DFT results

Within DFT (r2SCAN), GdRu2Al10 (Cmcm, orthorhombic) is found to have a formation energy of -0.56 eV per atom.
TiReSi (P-62m) was studied in DFT (r2SCAN), where its formation energy equals -0.79 eV per atom.
CaDyScSe4 (P2/m, monoclinic) was studied in DFT (r2SCAN), where its formation energy equals -2.15 eV per atom.
Within hybrid DFT (HSE06), double perovskite LiLa2NbO6 is found to have a formation energy of -3.16 eV per atom.
Within DFT (r2SCAN), Sc2Ir3Ga9 (Cmcm) is found to have a formation energy of -0.66 eV per atom.
Within DFT (r2SCAN), CsCr2Se4 (P2/m, monoclinic) is found to have a formation energy of -0.96 eV per atom.
TmSbO4 (P-1) was studied in DFT (r2SCAN), where its formation energy equals -2.68 eV per atom.
Within r2SCAN+rVV10, ZnZrNb2O8 (P2, monoclinic) is found to have a formation energy of -2.95 eV per atom.
CsTe2O6 (R-3m, rhombohedral) was studied in DFT (r2SCAN), where its formation energy equals -1.29 eV per atom.
HfS2Br2 (C2/m) was studied in r2SCAN+D4, where its formation energy equals -1.33 eV per atom.
monoclinic vanadium trioxide was studied in r2SCAN+U, where its formation energy equals -2.52 eV per atom. When V2O3 (R-3c) is measured, the formation enthalpy is -296 kcal/mol (298 K).
Within DFT (r2SCAN), Cs2CrF5 (P4/mmm, tetragonal) is found to have a formation energy of -3.14 eV per atom.
Within DFT (r2SCAN), ordered BaSr1.5Ca0.5MgSi2O8 (P3m1, trigonal) is found to have a formation energy of -3.26 eV per atom.
Within r2SCAN+rVV10, AsTeSe3 (P21/m) is found to have a formation energy of 0.05 eV per atom.
Within hybrid DFT (HSE06), wurtz-stannite Cu2CdSiSe4 is found to have a formation energy of -0.53 eV per atom.
URuSi (Pnma, orthorhombic) was studied in DFT (r2SCAN), where its formation energy equals -0.66 eV per atom.